{"compound": "calcium–niobium neutral-atom pair in isolation", "system": "lowest electronic state found, head-on collision, vs. center-of-mass energy", "method": "scalar-relativistic MP2", "remark": "not checked against measurements; less sure, as one determinant describes the pair poorly", "r_min(E = 1 eV) [Å]": 2.148, "r_min(E = 3 eV) [Å]": 1.863}
{"compound": "Ru", "space_group": "#194", "system": "F hopping between interstitial positions, along [001], the fastest diffusion direction, p(HF) = p(H2) = 1 bar, assuming a dilute solution and no compound formation", "method": "RPBE + harmonic transition-state theory on rescaled r²SCAN geometries and vibrations", "remark": "not checked against measurements; reaching this path from the most stable site may cost more", "log₁₀ of the permeability Φ (atoms m⁻¹ s⁻¹) at 100 °C": -73.6, "log₁₀ of the permeability Φ (atoms m⁻¹ s⁻¹) at 400 °C": -33.1, "log₁₀ of the permeability Φ (atoms m⁻¹ s⁻¹) at 800 °C": -14.2}
{"compound": "diamond cubic Si", "system": "S(Si)–Al(Si) center, charge 0, spin 1/2, about Cs symmetry, nucleus: Si with 3 Si at 2.32 Å, with the most spin", "method": "r²SCAN on HSE06 geometries", "net spin within the atom's Voronoi cell [electrons]": 0.357}
{"compound": "low-density amorphous InGaZnO4 (5.53 g/cm³)", "system": "Ga atom (neighbours O at 1.84, 1.86, 1.86 and 1.87 Å; nearest metal In at 3.01 Å; 2.39 Å from the defect) at interstitial H (charge +1; as a hydroxyl; nearest metals Ga at 2.4 Å, Ga at 2.5 Å, In at 2.7 Å, Ga at 2.8 Å and In at 3.5 Å)", "method": "HSE06 ΔSCF on r²SCAN geometries", "remark": "not checked against measurements; a learned potential made the glass; without the cell's charged background, about 0.2 eV higher per unit of positive charge", "Ga 2p BE shift vs. mean Ga BE of the defect-free film [eV]": 0.39}